We ran r2SCAN ΔSCF on r2SCAN+rVV10 geometries on a surface Y atom (bonded to 5 O, and to 2 O of the adsorbate; 1.1 Å below the adsorbate-free surface's top heavy atom) beside reacted acetylacetone (enol) (split into C5H7O2 (on Y) and H (on O)) on (111)-oriented bixbyite Y2O3 with a bare surface (coverage 0.52 × 10¹⁴ cm⁻²) (remark: its lab check passed, but had no case like this; other products may be lower; less sure for a transition metal in a compound) and found that its Y 3d5/2 binding energy shift relative to the substrate peak is 0.35 eV, its Y 3d5/2 BE shift from the substrate line (initial-state part only) is 0.26 eV and its final-state component of the Y 3d5/2 CLS (referenced to the substrate line) is 0.09 eV.